First-principles data

compound; symmetry; system; functional; heat of solution of antimony on the nitrogen sublattice [eV]; N-site substitutional solution enthalpy of Sb at solute saturation [eV]; misfit volume of substitutional antimony on the nitrogen sublattice [Å^3]
TiNbN2; P4/mmm; dilute solid solution of antimony; r2SCAN; 6.88; 7.12; 20.8